Simulation summary

monoclinic hafnium oxide, Sc-for-Hf substitution neighboring a Mg-for-Hf substitution, charge 0, spin 1/2, about C1 symmetry, nucleus: Hf with 7 O at 2.03 to 2.30 Å, 2.3 Å from the atom with the most spin by hybrid DFT (HSE06) (remark: the isotropic part lacks core polarization) → isotropic hyperfine coupling constant of ¹⁷⁷Hf -5.65 MHz, ¹⁷⁷Hf anisotropic hyperfine parameter b (A∥ = a + 2b) 0.66 MHz